With r2SCAN on HSE06 geometries, we obtain for a Mg-on-Si substitution complexed with a Ga-on-Si substitution in 4H-SiC (P63mc) (4H polytype, charge -1, spin 1, on the hexagonal site of Si and the quasi-cubic site of Si, about C1 symmetry, nucleus: C with 2 Si at 1.81 to 1.82 Å, 1 Ga at 1.98 Å and 1 Mg at 2.11 Å, with the most spin) (remark: the ground state is unsure; in a test radical the isotropic part was over 25% off the all-electron value) an isotropic ¹³C hyperfine coupling a of 42.5 MHz and an axial ¹³C hyperfine coupling b (A∥ = a + 2b) of 25.9 MHz. Calculations on O on C's site next to Sn on C's site in C (Fd-3m) (charge -1, spin 1/2, about C1 symmetry, nucleus: C with 3 C at 1.48 to 1.50 Å and 1 Sn at 2.52 Å, with the most spin) with PBEsol on HSE06 geometries yield an isotropic ¹³C hyperfine coupling a of 105 MHz, an axial ¹³C hyperfine coupling b (A∥ = a + 2b) of 62.4 MHz and a net spin on the atom (in its Voronoi cell) of 0.520 electrons.